Computed values

| compound | symmetry | case | method | remark | result |
|---|---|---|---|---|---|
| beta-Si3N4 | P63/m | O on N's site next to a vacancy of N, charge +1, spin 1/2, on the N site with 3 Si at a mean 1.73 Å and the N site with 3 Si at a mean 1.74 Å, about Cs symmetry, nucleus: N with 3 Si at 1.71 to 1.73 Å, 2.79 Å from the atom with the most spin | HSE06 hybrid DFT | this charge is never the stable one | integrated p spin density inside the atomic PAW sphere 0.086 electrons |
| bare Ru(0001) substrate | - | ordered monolayer of the carboxylic acid C13H10O2 (R-COOH → RCOO* + ½ H2, R = biphenyl-4-yl), 2-molecule cell, 3.97 molecules/nm² | BEEF-vdW on rev-vdW-DF2 geometries | this kind of calculation missed its lab check; such changes were mostly too negative | Φ_coated − Φ_uncoated -1.65 eV |
| InAs | - | substitutional boron on the arsenic site, charge state -2, free-carrier scattering neglected | HSE06 (partly with r²SCAN force constants) + T-matrix and Boltzmann transport | the same calculation in r2SCAN missed its lab check on dopants that give free carriers; the defect's scattering is probably a little low | 300 K lattice thermal conductivity at a defect density of 1E17 cm-3 27.2 W/(m K); κL at 300 K with 1 × 10¹⁸ defects/cm³ 27.1 W/(m K); kL (300 K, defect conc. 1e19 cm⁻³) 26.2 W/(m K); lattice thermal conductivity κL (300 K, 1e20 defects/cm³) 20.7 W/(m K); κph (T = 300 K, n_def = 1 × 10²¹ cm⁻³) 10.7 W/(m K) |
| antipolar orthorhombic (Pbca) ZrO2 with Ce on 6.25% of the cation sites | - | clamped to the polar phase's (001) plane at -2% biaxial strain, in its own lowest orientation, one quasi-random Zr30Ce2O64 cell | r2SCAN meta-GGA | not checked against measurements | shortest edge length of the pseudo-cubic unit cell 4.997 Å; bpc (apc ≤ bpc ≤ cpc) 5.199 Å; length of the longest pseudocubic cell edge 5.295 Å |
| cation-anion co-doped HfO₂ (Gd on 3.12% of metal sites, F on 1.56% of anion sites) in the antipolar orthorhombic Pbca phase | - | cell and ions relaxed to zero stress, single Hf₃₁GdO₆₃F SQS cell | r²SCAN+rVV10 | - | F effective coordination number 3.0; mean interatomic distance from F to its bonded neighbors 2.206 Å |
| wurtzite GaN with Sc on 41.7% of the cation sites, with the dopants filling adjacent basal planes in turn | - | stress-free, Ga28Sc20N48 cell, single domain | r²SCAN+rVV10 | - | e33 (clamped-ion) -0.93 C/m²; e33 (internal-strain contribution) 2.03 C/m²; clamped-ion C33 348 GPa |
| InGaZnO₄ | P2/m | substitutional nitrogen on the oxygen site next to substitutional lithium on the zinc site, cations ordered, energetically most favourable configuration at each charge | HSE06 hybrid DFT | the supercell may bias an open shell's anisotropy; not checked against measurements | lowest principal value of the force dipole tensor at defect charge q = +3, Fermi level at the top of the valence band (positive when it dilates the crystal) 7.8 eV; middle eigenvalue of the elastic dipole tensor, charge state +3, EF at the valence band maximum (positive for lattice expansion) 12.5 eV; most positive principal value of the elastic dipole tensor for charge state +3, Fermi level pinned at the VBM (positive for an expansive defect) 21.7 eV |
| gas-phase reaction e + ZnClBr → ZnBr + Cl⁺ + 2e | - | - | PBE0-D3(BJ)//ωB97X-D3(BJ) | not checked against measurements | thermochemical threshold at 0 K 17.26 eV |
| tetragonal P42/nmc Hf₀.₅Zr₀.₅O₂ co-doped with Gd on 6.25% of cation sites and F on 3.12% of anion sites | - | cell and ions relaxed to zero stress, single Hf₁₅Zr₁₅Gd₂O₆₂F₂ SQS cell | r²SCAN+rVV10 | - | average AIM (Bader) charge of Gd 2.23 e; average AIM (Bader) charge of Hf 2.73 e; average AIM (Bader) charge of Zr 2.70 e; average AIM (Bader) charge of O -1.36 e; average AIM (Bader) charge of F -0.81 e |
| amorphous HfO₂ with 6.7 OH/nm² | - | reaction O-H* + Hf(NEtMe)4 → O-Hf(NEtMe)3* + HNEtMe (Hf(NEtMe)4 = tetrakis(ethylmethylamido)hafnium) at a full inhibitor layer of butanethiol (bound by BuSH + OH* → C4H9S* + H2O; 3.3 per nm²), A = 1.19 nm² per cell | optB88-vdW//r²SCAN+rVV10 | not checked against measurements; a surface atom is drawn up, over an unknown barrier; one patch of a glass that a learned potential made; the separated products may be too high | reaction energy from the separated reactants to the separated products -0.57 eV |
| gaseous Htfac | - | name: trifluoroacetylacetone (enol) | binary-encounter-Bethe (BEB) theory on Hartree-Fock orbitals with an ωB97M-V threshold | - | peak value of the total electron ionisation cross-section Q_ion 14.2 Å² |
| gaseous TeClBr | - | - | PBE0-D3(BJ) | - | μ 1.59 D; highest occupied molecular orbital (HOMO) energy -6.59 eV; theoretical HOMO-LUMO energy gap 3.76 eV; zero-point energy (ZPE) 4.5 kJ/mol; standard molar entropy S°_m(298 K) 321 J/(mol K); strongest IR band position (harmonic) 380 cm^-1 |
| clean copper (111) surface | - | reaction C3H7Cl2Si* → C3H7* + Cl2Si* at a full inhibitor layer of trichloro(propyl)silane (bound by Si(nPr)Cl3 → SiC3H7Cl2* + Cl*; 2.0 per nm²), A = 1.48 nm² per cell | transition-state theory on r²SCAN+rVV10 | this method missed its lab check on layers' densities and losses; an unconfirmed saddle; with estimated vibrations | Arrhenius Ea,fwd at 250 °C 1.59 eV; log10 of the forward pre-exponential factor (in s⁻¹) at 250 °C 13.5; lg(k_forward/s⁻¹) at 250 °C -1.9; log10(r_fwd / s⁻¹) per site at 250 °C, reverse reaction neglected -1.9 |
| Pt | Fm-3m | migration of the hydrogen interstitial | r²SCAN+rVV10 on rescaled r²SCAN geometries | the same calculation in r2SCAN missed its lab check on activation energies; run without spin, though r2SCAN would give the crystal moments | migration barrier for 3D diffusion without ZPE correction 0.11 eV; ZPE-corrected 3D migration barrier (ZPE from r2SCAN) 0.09 eV |
| amorphous AlN network | - | one N2 molecule, most stable site in a single supercell, center 2.27 Å from the nearest unperturbed host atom, shortest guest–host distance d(N–Al) = 2.11 Å, static | r²SCAN+rVV10 | a learned potential made the glass; for the intact gas, which may also react with the glass; the gas is partly an ion, which semilocal DFT favours | atoms-in-molecules (AIM) net molecular charge -0.52 e; bond length r of the molecule 1.132 Å; maximum displacement d_max of any glass atom 0.22 Å; glass strain energy 0.44 eV |
| gaseous WCl4(NH2) | - | name: amidotetrachlorotungsten | binary-encounter-Bethe (BEB) theory on Hartree-Fock orbitals with an ωB97M-V threshold | not checked against measurements; Hartree-Fock's electronic state may differ from DFT's | electron-impact ionization rate constant (Maxwellian EEDF, Te = 2 eV) 3.1e-16 m³/s; electron-impact ionization rate constant (Maxwellian EEDF, Te = 3 eV) 2.9e-15 m³/s; electron-impact ionization rate constant (Maxwellian EEDF, Te = 5 eV) 2.1e-14 m³/s; electron-impact ionization rate constant (Maxwellian EEDF, Te = 10 eV) 1.2e-13 m³/s |
| amorphous WO3 with 4.1 OH per nm² (a model of tungsten's native oxide) | - | reaction O-H* + MoO2Cl2 → O-MoO2Cl* + HCl at a full inhibitor layer of bis(dimethylamino)dimethylsilane (bound by SiMe2(NMe2)2 + 2 H* → SiC4H13N* + C2H7N; 2.0 per nm²), less one molecule per cell,, 1.46 nm² cell | optB88-vdW//r²SCAN+rVV10 | not checked against measurements; one patch of a glass that a learned potential made | final-state energy with products adsorbed, relative to reactants at infinite separation -1.18 eV; reaction energy from the separated reactants to the separated products -0.58 eV |
| gaseous SiF(NH2) | - | name: amidofluorosilicon | binary-encounter-Bethe (BEB) theory on Hartree-Fock orbitals with an ωB97M-V threshold | not checked against measurements | total electron-impact ionization cross section Q_ion(70 eV) 6.24 Å²; total electron-impact ionization cross section Q_ion(100 eV) 6.18 Å²; total electron-impact ionization cross section Q_ion(200 eV) 5.06 Å²; total electron-impact ionization cross section Q_ion(500 eV) 3.06 Å²; total electron-impact ionization cross section Q_ion(1000 eV) 1.88 Å² |
| α-Al₂O₃ | R-3c | substitutional carbon on the oxygen site, charge -2, C1 symmetry, local vibrational mode: the 2nd highest of 2 | RPBE at r²SCAN's lattice | its lab check passed, but had no case like this; may lie within the host's longitudinal optical band | harm. freq. 904 cm^-1 |
| Ir | Fm-3m | substitutional Ta on the Ir site at the 1/2⟨110⟩ edge dislocation, slip vector 1/2⟨110⟩ on (111), line sense along ⟨112⟩, one defect per 9.4 Å of dislocation length | GGA-PBEsol | the same calculation in r2SCAN missed its lab check in other metals | binding energy to the dislocation (positive = attractive) 0.64 eV |
| N₂H₄(ad) → NH₂NH(ad) + H(ad) on Cp/Mo(110) (Cp precoverage 1.7 × 10¹⁴ cm⁻²) | - | in-plane cell area 1.75 nm² | harmonic transition-state theory on r²SCAN+rVV10//rev-vdW-DF2 | the same calculation in rev-vdW-DF2 missed its lab check on clean surfaces' barriers; any barrier to entering the layer is left out | log10(sr) at 300 °C, with sr the reactive sticking coefficient without blocking by the layer 0.0 |
| dissociation step *AlH(CH₃)F → *AlHF + *CH₃ on the (110) facet of IrAl terminated by both Al and Ir | - | - | optB88-vdW//rev-vdW-DF2 | this method puts whole depositions too far uphill; a bond is so stretched that an adsorbate may be little more than its pieces | reaction energy at infinite separation of the adsorbed species 0.36 eV |
| (001) SrTiO₃/LaAlO₃ perovskite SL | - | P4bm phase, 1/1 cation-layer periodicity, no external stress | r²SCAN+rVV10 | not checked against measurements | ⟨Al–X⟩ bond length 1.916 Å; d_min of Al bonds 1.908 Å; effective coordination number (ECoN) of Al 6; maximum atomic displacement of Al relative to its ideal position 0.02 Å; maximum atomic displacement of O relative to its ideal position 0.35 Å |
| HfCuSiAs | P4/nmm | cell and coordinates from the r²SCAN meta-GGA | LAK + Boltzmann transport with a constant mean free path | not checked against measurements | transverse ordinary magnetoresistance Δρ/ρ0 (three-axis mean, B × mean free path = 100 T·nm) 2.6 %; transverse ordinary magnetoresistance Δρ/ρ0 (three-axis mean, B × mean free path = 1000 T·nm) 100 %; orbital magnetoresistance with field parallel to current (average of three axes, B times mean free path = 100 T nm) 1.6 %; orbital magnetoresistance with field parallel to current (average of three axes, B times mean free path = 1000 T nm) 48 % |